Formula & Symmetry & System & Functional & Result \\
\hline
Ba2SrIn2As3P & Cm & - & MACE-MPA-0+D3(BJ) (machine-learned potential) & cell volume per atom 29.1 Å3/atom \\
W2Nb5 (100) surface & I4/mmm & 6.4 Å film & r²SCAN+SOC & WF 3.75 eV \\